## Al₇CuCa₂ (space group Cmm2), substitutional tin impurity at the aluminum site (Sn_Al) (site 5 of 5), 1 in 21
r2SCAN results
average DOS within approximately ±0.4 eV of the Fermi level: 0.242 states/eV per atom

## BiSbTe3 (space group C2/m)
PBE+D3 results
formation energy: -0.2 eV atom⁻¹

## In₄Sb₃N (space group P4̄3m)
TPSS results
average DOS within approximately ±0.4 eV of the Fermi level: 0.410 states/eV per atom

## In₃ScO₆ (space group R3)
PBEsol results
formation energy: -2.1 eV atom⁻¹

## NiCoSi₄ (100) (space group P4/nmm), 3.8 Å film
LDA results
average DOS within approximately ±0.2 eV of the Fermi level: 0.518 states/eV per atom

## β-AlNi, substitutional gallium impurity at the aluminum site (Ga_Al), 6.25% Ga
r2SCAN results
average DOS within approximately ±0.4 eV of the Fermi level: 0.436 states/eV per atom

## K4IrO4 (space group I4/m), neutral O vacancy, 36-atom cell
PBEsol results
average outward relaxation of the first-neighbor shell around the defect: 0.416 Å
largest atomic shift in the host crystal: 0.542 Å

## ordered ZrSi₁.₅Ge₀.₅ (100) (space group C2), 9.0 Å film
LDA results
average DOS within approximately ±0.2 eV of the Fermi level: 0.478 states/eV per atom